First-principles data

| compound | symmetry | system | functional | result |
|---|---|---|---|---|
| MnAlSi | I4mm | temperature: 300, grain: 20, mass of: Al, mass: 10.8 | Boltzmann equation in r²SCAN, with Al's mass set to 10.8 | mean LTC at 300 K and 20 nm grain size from BTE calculations with the r2SCAN meta-GGA after changing one element's atomic mass 13.08 W m⁻¹ K⁻¹ |
| MgZnTe<sub>3</sub> | Pnma | temperature: 600, bands: hse06, carriers: electrons, doping: 19 | perturbation theory (r²SCAN) | electronic dielectric constant supplied to AMSET 8.7 |
| TiGeO<sub>4</sub> | Cmmm | - | r²SCAN+U | theoretical density 5.16 g/cm³; ΔE vs. competing phases 13 meV/atom |
| V<sub>5</sub>W<sub>5</sub>Si<sub>6</sub> | Cm | - | r2SCAN | volume 13.7 Å^3/atom |
| Mn<sub>2</sub>AlB<sub>2</sub> MAB phase | - | - | PBEsol | K<sub>0</sub> 240 GPa |
| AgMg<sub>2</sub>InS<sub>4</sub> | Cmmm | - | r²SCAN+rVV10 | K<sub>0</sub> 83 GPa |
| BeGeN<sub>2</sub> | Pmc2<sub>1</sub> | - | HSEsol | magnetic moment per atom 0.00 μB per atom |
| Li3Hf2Zr2Ni4In3Pb | Cm | - | HSE06 | magnetic moment per atom 0.00 μB per atom |